We ran r²SCAN on cleavage through a sheet of S on Cu sites in the (111) plane of Cu in Fm-3m (9.04 S per nm² or 1 per 2 primitive cells of the plane, neutral cell, cut between atomic planes 2.06 Å apart) (remark: not checked against measurements) and found that its W_sep(with S) − W_sep(pure) per S atom for rigid cleavage is -1.28 eV, its peak tensile stress in unrelaxed cleavage is 9.14 GPa and its relative change in peak traction with respect to the pure crystal is -58.9 %.